When ZrTe2 (Cmce) is calculated with LDA, the density of states within about 0.4 eV of the Fermi level is 0.323 states/eV per atom.
When MoSSe (No. 164) is calculated with rev-vdW-DF2, the elastic constant C33 is 51.96 GPa, the elastic constant C44 is 14.56 GPa and the Poisson's ratio (Hill average) is 0.228.
When RbAgF3 (Pm-3m) (started as Cmmm) is calculated with LDA, the density is 5.389 g/cm³, the mean distance to the nearest neighbour is 2.305 Å, the lattice constant a is 4.257 Å and the shortest distance from Ag to another atom is 2.128 Å.
We ran PBE on Sc2Ag5Al (No. 166) (uniaxially strained by -2% along [11-20]) and found that its volume is 18 Å³/atom.